DFT results

Li7NbO6 (space group #146), (0001) in-plane biaxial strain of -1% by DFT (r2SCAN) → hole mass (harmonic mean over directions) 1.254 m_e
BaCdF4 (space group R-3m) by DFT (PBE) (remark: doubtful) → hole mass (harmonic mean over directions) 3.889 m_e
LuAlS3 (space group C2/m) by RPBE → hole mass (harmonic mean over directions) 0.565 m_e
TaNbO5 (space group #11), under +1.5% shear between [001] and [010] by DFT (PBEsol) (remark: doubtful) → hole mass (harmonic mean over directions) 2.443 m_e
LiBaLaTeO6 (space group #216), at 16 GPa by DFT (r2SCAN) (remark: doubtful) → hole mass (harmonic mean over directions) 1.238 m_e
TaNbSb2O10 (space group #6), (001) in-plane biaxial strain of -1.2% by DFT (PBEsol) (remark: doubtful) → hole mass (harmonic mean over directions) 2.120 m_e
KBiHf2O6 (space group #25) by RPBE (remark: doubtful) → hole mass (harmonic mean over directions) 1.742 m_e
GaAl2P3 (space group #156), (0001) in-plane biaxial strain of -2.4% by PBEsol+D3 → hole mass (harmonic mean over directions) 0.299 m_e
NaLiIr2O4 (space group #10) by DFT (PBE) (remark: doubtful) → hole mass (harmonic mean over directions) 2.117 m_e
GeSi5C6 (space group #8), keeping the PbSi5C6 lattice by DFT (PBEsol) → hole mass (harmonic mean over directions) 0.438 m_e
ZnTlGaO4 (space group #160), under uniaxial strain of -2% in the [11-20] direction by vdW-DF-cx → hole mass (harmonic mean over directions) 0.567 m_e
BiNbC2 (space group P63mc), at 2 GPa by PBE+D3(BJ) (remark: doubtful: the gap is so narrow that the bands may be inverted) → hole mass (harmonic mean over directions) 0.302 m_e
Ga5AlN6 (space group P31m), -1% uniaxial strain along [11-20] by DFT (PBE) → hole mass (harmonic mean over directions) 0.488 m_e, energy relative to the unstrained cell 1.060 meV/atom, uniaxial stress, positive in tension -2.833 GPa
MgZnSi2N4 (space group #4), under uniaxial strain of -0.8% in the [100] direction by DFT (PBEsol) (remark: doubtful) → hole mass (harmonic mean over directions) 1.299 m_e
TlCu2Br3 (space group #63) by DFT (PBEsol) → hole mass (harmonic mean over directions) 0.960 m_e
LaScNb2O8 (space group #82) by DFT (PBE) → hole mass (harmonic mean over directions) 1.730 m_e
Cs2Au2I3Cl3 (space group #42) by DFT-LDA → hole mass (harmonic mean over directions) 1.244 m_e
SnSb2Te4, isolated sheet, +0.75% in-plane biaxial strain by DFT (r2SCAN) (remark: doubtful) → hole mass (harmonic mean over directions) 0.168 m_e
HfGeO4 (space group #109) by DFT (PBE) → hole mass (harmonic mean over directions) 1.793 m_e
Bi3SbSeTe5 (space group #8) by r2SCAN+rVV10 (remark: doubtful: the gap is so narrow that the bands may be inverted) → hole mass (harmonic mean over directions) 0.054 m_e
Ga2InN3 (space group #164) by DFT (PBE) (remark: doubtful: the gap is so narrow that the bands may be inverted) → hole mass (harmonic mean over directions) 0.671 m_e
Ba3SrZr2O8 (space group Amm2), +1.5% uniaxial strain along [001] by DFT (r2SCAN) (remark: doubtful) → hole mass (harmonic mean over directions) 1.957 m_e
CuAlCl4 (space group P2/m), +2.4% uniaxial strain along [100] by DFT-LDA (remark: doubtful) → hole mass (harmonic mean over directions) 4.530 m_e
Mo4Se3Te5 (space group #6), (001) in-plane biaxial strain of -3% by rev-vdW-DF2 (remark: doubtful) → hole mass (harmonic mean over directions) 0.727 m_e, energy relative to the unstrained cell 24.37 meV/atom